Simulation summary

## orthorhombic SnSe (Pnma, #62), +2.4% shear strain between [001] and [100]
rVV10 results
mean distance to the nearest neighbour: 2.813 Å
shortest distance from Sn to its first shell of neighbours: 2.810 Å
longest distance from Sn to its first shell of neighbours: 2.855 Å

## ordered Ta$_{0.5}$Nb$_{0.5}$MoCo$_{4}$ (P3m1, #156), +1% uniaxial strain along [1-100]
MACE-MPA-0 (machine-learned potential) results
volume: 12.6 Å³ per atom

## In4As3Sb (Pmm2)
PBEsol results
shear modulus (Hill average): 24.06 GPa
Young's modulus (Hill average): 62.45 GPa
Poisson's ratio (Hill average): 0.298
Vickers hardness (empirical estimate): 3.633 GPa
longitudinal speed of sound in a polycrystal: 3.858 km/s
transverse speed of sound in a polycrystal: 2.070 km/s

## Ru$_{4}$IrNi$_{3}$ (Fmm2, #42), -2% biaxial strain in the (010) plane
PET-OMat-S (machine-learned potential) results
energy relative to the unstrained cell: 16.38 meV/atom
mean in-plane stress, positive in tension: -10.71 GPa

## Cu$_{2}$ZnSnO$_{4}$ (P$\bar{3}$m1, #164), -1% biaxial strain in the (0001) plane
rigid-ion Morse (force field) results
energy relative to the unstrained cell: 1.907 meV/atom
mean in-plane stress, positive in tension: -2.364 GPa

## GeSiO2S2 (C2), +0.75% shear strain between [010] and [100]
SevenNet-l3i5 (machine-learned potential) results
energy relative to the unstrained cell: 0.120 meV/atom
shear stress: 0.261 GPa

## Ruddlesden–Popper Sr$_{3}$Ru$_{2}$O$_{7}$ (I4/mmm, #139), -2.25% biaxial strain in the (100) plane, other dimensions held
PBE results
net magnetic moment: 0.32 μB per atom

## VMoSe$_{5}$ (I4mm, #107)
vdW-DF-C09 results
density of states within about 0.2 eV of the Fermi level: 0.699 states/eV per atom